Simulation summary

GGA-PBEsol run on iron (001) (space group #225), 8.5 Å slab (remark: doubtful) finished: specific surface energy = 3.85 J m-2 [lab value: Fe (phase not stated): mean surface energy = 2 J/m² (high temperature, creep of wires)]
r²SCAN run on ordered Zr₀.₂₅Ti₀.₇₅O₂ (space group #21), neutral interstitial H atom, supercell of 36 atoms (remark: doubtful) finished: net spin magnetic moment per cell = 0.481 μB, highest spin moment of any atom = 0.084 μB